Compound  Symmetry  Theory  Interband ε2 (3 eV)  Interband ε2 (5 eV)
monoclinic Ga₂V₃Nb  C2/m, monoclinic  r2SCAN meta-GGA  20  11